rhombohedral Al2Ti5N3(10-11) surface [R-3m], terminated by Al over Ti, Ti, N, N and Ti and, on the other side, terminated by Ti over N, Al, Ti and Ti by r2SCAN meta-GGA -> γ_avg 2.05 J m-2, mean direction-averaged surface stress (tensile positive) 2.0 N/m
tetragonal Mg4Ni(110) surface [I4/m], terminated by Mg over Mg and Ni by r2SCAN meta-GGA -> workfunction 3.5 eV
CsSbF4 [Pbam], (110) surface, ending in Cs over F, from the bulk band edges by HSE06 hybrid DFT -> VBM depth below vacuum 6.6 eV
α-quartz silicon dioxide, Sn–F defect pair (Sn(Si)–F(O)) by r2SCAN meta-GGA (remark: the host may rearrange around F_O(0)) -> association energy for F(O)^{0} + Sn(Si)^{0} -> (F(O)–Sn(Si))^{0} (isolated defects minus complex) 2.28 eV